## an extra Ta atom in hydrogenated amorphous silicon carbonitride (SiCN:H) with 39% H, mean over cells' lowest sites
r2SCAN meta-GGA results
remark: not checked against measurements; the glass is a bond-switching model; an electronic state is unsure
trap level E_t − E_v (+2/+3): 0.04 eV

## hydrogen-terminated Si0.5Ge0.5 (100)-(2×1) with singly capped dimer atoms, modified by adding 0.8 × 10¹⁴ cm⁻² of HCl, recoil ejection of SiCl from the surface, one trajectory at a recoil energy of 8.763 eV, collective outward-normal kick to SiCl, 1 Si-Si and 2 Si-Ge surface bonds, Si 1.93 Å below the highest atom, 1.22 nm² cell, 0 K
r2SCAN molecular dynamics results
attractive force drawing SiCl back to the surface after 10.02 fs: 3.30 eV/Å
attractive force drawing SiCl back to the surface after 20.92 fs: 4.31 eV/Å
attractive force drawing SiCl back to the surface after 35.04 fs: 2.69 eV/Å
attractive force drawing SiCl back to the surface after 50.44 fs: 1.79 eV/Å
attractive force drawing SiCl back to the surface after 70.24 fs: 1.43 eV/Å
attractive force drawing SiCl back to the surface after 92.24 fs: 0.92 eV/Å

## CoSi2(111) without adsorbates, its outer trilayer consisting of one Co plane between two Si planes, Sn atom (in Cl2Sn; bonded to 2 Cl, and to Co of the surface) of reacted SnCl4 (split into Cl2Sn (on Co and Si) and 2 × Cl (on Co and Si)), surface coverage 0.91 nm⁻²
r2SCAN+rVV10 results
remark: other products may be lower
minimum Sn–Cl bond length: 2.76 Å
maximum bond distance r_max(Sn–Cl): 2.77 Å
d(Sn–Co_surf): 2.61 Å
Δz above the uppermost heavy atom of the adsorbate-free surface: 2.1 Å

## Y,W:HfO2, orthorhombic Pbcn, 12.5% Y + 6.25% W on cation sites, cell and ions relaxed to zero stress, single Hf26Y4W2O64 SQS cell
HSE06 on r2SCAN+rVV10 geometries results
remark: not checked against measurements
calculated band gap (counting any defect levels): 4.2 eV

## C_O-H complex near the a-SiO2/a-InGaZnO4 interface, in the amorphous InGaZnO4, 2.2 Å away from interface 2
HISS results
remark: one site in one model; one charge is only metastable; the glass itself may hold the carrier; includes a wider rearrangement of the stack; an unsure charge correction; the same calculation in HSE06 missed its lab check
+3/+2 CTL referenced to the VBM of amorphous InGaZnO4: 3.65 eV

## monoclinic HfO2 (P21/c), Sn on Hf's site next to Ti on Hf's site, charge +1, spin 1/2, about C1 symmetry
r2SCAN on HSE06 geometries results
sum of Hf atomic spin populations: -0.03 electrons
sum of O atomic spin populations: 1.07 electrons
sum of Sn atomic spin populations: -0.01 electrons
sum of Ti atomic spin populations: -0.04 electrons

## amorphous indium gallium oxide with an atomic In:Ga ratio of 1:1, O atom (bonded to 2 In and 2 Ga at 2.00 to 2.36 Å), no defects, quench #6
HSE06 on r2SCAN geometries results
remark: such values missed their lab check; a learned potential made the glass
¹⁷O C_Q: -3.57 MHz

## a-InGaZnO (In:Ga:Zn = 1:2:1), O atom (bonded to 2 In and 2 Ga; 3.52 Å from the defect) at an O vacancy holding one H (charge -1; as H on metal; the missing O was bonded to 2 In, 1 Ga and 1 Zn; nearest metals Zn at 1.9 Å, In at 2.3 Å, In at 2.3 Å, Ga at 2.5 Å and In at 3.4 Å)
r2SCAN meta-GGA results
remark: such values missed their lab check; a learned potential made the glass; it may ionize in a larger cell; metals trap two of the electrons, and in HSE06 such forms are almost never as stable as charge +1
¹⁷O C_Q: 2.20 MHz
EFG asymmetry parameter η: 0.55

## germanium (100)-(2×1) surface with one SH group and one hydrogen atom per dimer and the groups lined up on one side of the row, band of the torsion of SH bonded to Ge (one mode per cell) at the reacting site after the step S-H* + Hf(NMe2)4 → S-Hf(NMe2)3* + HNMe2, in-plane cell area of 1.3 nm²
DFT (PBEsol) results
remark: not checked against measurements; the product may have lower forms
IR intensity per cell with the field normal to the surface: 5.5 km/mol

## interstitial O near the SiO2/4H-SiC interfaces on both polar faces (model 3), interface 1, 4H-SiC(0001) (Si face) against a-SiO2, site 2.8 Å into the SiO2, nearest neighbours 2 Si for charge 0 and 2 Si for charge -2
HSE06 hybrid DFT results
remark: one site in one model; the defect moves or rebonds away from this site
net magnetic moment (spin only) in charge state 0: 0.00 μB
nearest-neighbour distance of the O atom (O–Si), q = 0: 1.617 Å
partial charge of the oxygen atom from intrinsic atomic orbitals, charge state 0: -0.91 e

## clean AlN(10-10), recoil ejection of Al from the surface, kick 25° from the outward normal at a random open azimuth to the Al atom with 3 Al-N bonds to the surface, 0.21 Å below the highest atom, 0.93 nm² cell at 0 K, single trajectory after a 15.51 eV recoil
r2SCAN molecular dynamics results
height gained by the aluminum atom after 6.11 fs: 0.57 Å
height gained by the aluminum atom after 11.86 fs: 1.06 Å
height gained by the aluminum atom after 18.24 fs: 1.55 Å
height gained by the aluminum atom after 25.38 fs: 2.02 Å
height gained by the aluminum atom after 34.5 fs: 2.56 Å
height gained by the aluminum atom after 43.03 fs: 3.00 Å

## amorphous indium gallium oxide with an atomic In:Ga ratio of 1:5, H atom (of a hydroxyl; nearest O at 0.980 and 1.73 Å; its O has Ga at 2.10 Å (which has 6 O), In at 2.13 Å (6 O), In at 2.33 Å (5 O)) at interstitial H (charge +1; as a hydroxyl; nearest metals Ga at 2.3 Å, In at 2.4 Å, Ga at 2.5 Å, In at 2.7 Å and Ga at 2.8 Å)
r2SCAN meta-GGA results
remark: such values missed their lab check, which had only other elements; a learned potential made the glass
NQCC C_Q for ²H: 0.236 MHz
EFG asymmetry parameter η: 0.13

## bare β-Ga2O3 (010) surface, C atom (bonded to 3 H and C; C-C 1.49 Å) of intact adsorbed acetylacetone (enol), surface coverage 0.73 nm⁻²
HSE06 ΔSCF on r2SCAN+rVV10 geometries results
remark: not checked against measurements; the surface is metastable, as it has a lower form; at best metastable, as a reacted form is lower; a bond of the surface opens
C 1s binding energy shift relative to C bonded to 3 H and C in gas-phase Hacac (1.50 Å from its heavy neighbor): -0.05 eV

## Ga_Cd-doped wurtzite CdS (P63mc, 6.25% of Cd sites, 1.2×10²¹ cm⁻³), ordered neutral dopants, r2SCAN+rVV10 lattice parameters of the pristine host, spin-orbit coupling neglected
HSE06 on r2SCAN geometries results
remark: this method missed its lab check; the Fermi level is uncertain
Fermi energy referenced to the VBM: 3.248 eV
increase in the optical gap ΔE_g,opt: 1.287 eV

## Os2Al3 (I4/mmm, tetragonal), free-standing (001) nanofilm (thickness 1.42 nm), slab of 10 atomic planes cleaved to leave Al 1.26 Å above the underlying Os plane on each face, conduction along [010] at 300 K
r2SCAN meta-GGA results
remark: not checked against measurements
width-normalized ballistic conductance at ΔE_F = -0.2 eV: 11.3 G₀/nm
width-normalized ballistic conductance at ΔE_F = -0.1 eV: 10.2 G₀/nm
width-normalized ballistic conductance at ΔE_F = +0.1 eV: 8.49 G₀/nm
width-normalized ballistic conductance at ΔE_F = +0.2 eV: 8.04 G₀/nm

## ordered Hf0.5Zr0.5O2 (Pc, monoclinic), S_{O} defect, polar orthorhombic phase, Hf and Zr in alternate (001) planes, charge -1, spin 1/2, on the O site with 1 Hf and 2 Zr at a mean 2.11 Å, about C1 symmetry, nucleus: Hf with 7 O at 2.06 to 2.24 Å, 3.29 Å from the atom with the most spin
DD-PBE0 on HSE06 geometries results
remark: hardly checked against measurements for such a metal; the isotropic part lacks core polarization
isotropic hyperfine coupling constant of ¹⁷⁷Hf: 16.1 MHz
¹⁷⁷Hf anisotropic hyperfine parameter b (A∥ = a + 2b): -0.86 MHz

## transition state for the gas-phase protolysis reaction WO2(OH)Cl + H2O → WO2(OH)2 + HCl, singlet pathway
ωB97X-D3(BJ) results
length of the forming H–Cl bond: 1.49 Å
H–Cl Mayer bond order (forming bond): 0.60

## cubic yttrium oxide (Ia-3, cubic), Al_{Y}-V_{Y}, ground-state configuration in each charge state
r2SCAN meta-GGA results
remark: not checked against measurements
relaxation volume in charge state -3 with the Fermi level at the valence band maximum: 4.4 Å³
defect relaxation volume in charge state -3 at E_F = E_CBM: -8.7 Å³
(dE_f/dε_∥)_min over orientations, (001) biaxial strain, tension positive, q = -3, E_F = E_VBM: -122 meV/%
maximum dE_f/dε over defect orientations for biaxial tensile strain in the (001) plane, q = -3, E_F at the VBM: 20 meV/%
lowest slope of formation energy vs. tensile strain among defect orientations, uniaxial stress along [110], charge -3, Fermi level at the valence band maximum: -129 meV/%
max. dE_f/dε over orientations (uniaxial stress ∥ [110], tensile ε > 0, q = -3, E_F = E_VBM): 92 meV/%

## gas-phase dissociative ionization e⁻ + Pd(MeCp)(allyl) → Pd(allyl) + MeCp⁺ + 2 e⁻
r2SCAN-D4//ωB97X-D3(BJ) results
remark: not checked against measurements; a ground state's spin is unsure
0 K thermochemical limit for the reaction: 11.01 eV

## H-occupied O vacancy in amorphous In-Zn oxide with In:Zn = 1:5
DD-PBE0 results
remark: a learned potential made the glass; not checked against measurements; leaves out levels buried in the valence band; some of its traps are shallow in r2SCAN, and may ionise in a larger cell
standard deviation over sites of the occupied Kohn-Sham defect level, charge -1: 0.42 eV

## SiF4/RhSi(011) (MnP-type, b < a < c setting, Si-terminated) with 15.2 Si/nm² preadsorbed, in-plane cell area 1.58 nm²
RPBE//rev-vdW-DF2 results
remark: the same calculation in rev-vdW-DF2 missed its lab check on clean surfaces
adsorption energy (negative values indicate binding): 0.11 eV
change in adsorbate binding energy from the clean surface (positive = weakened, negative = strengthened): 0.01 eV

## SiH3N(CH3)2* → SiH2N(CH3)2* + H* on Br-precovered, Si-terminated TaSi2(10-12) (7.9 Br/nm²), in-plane cell area 1.53 nm²
harmonic transition-state theory on rev-vdW-DF2 results
remark: this method missed its lab check on clean surfaces' barriers; the layer has a lower arrangement that the search missed; the surface itself rearranges; the layer rearranges into a higher form than its reference, and a lower one may exist; may include a further rebuilding of the surface; may be too fast, as any rise to the separated fragments isn't counted
log10 of the unblocked reaction probability per gas-surface encounter at 300 °C (no blocking by the layer): -13.0

## a bilayer of α-In2Se3-type In2Te3 (fourfold side down) in AbBcA BaAcB stacking, sites lettered from the bottom, anions in capitals
HSE06 on r2SCAN+rVV10 geometries results
remark: not checked against measurements; a layer's own planes slip at some shifts, so it may keep its form only by symmetry
calculated band gap: 0.4 eV

## rutile germanium dioxide (P42/mnm, tetragonal), As_{Ge}-F_{O}, charge +1, spin 1/2, about Cs symmetry, nucleus: O with 3 Ge at 1.87 to 1.91 Å, 4.33 Å from the atom with the most spin, mean of 2 alike
HSE06 hybrid DFT results
remark: this charge is never the stable one
p-projected spin magnetization within the atom's PAW sphere: 0.008 electrons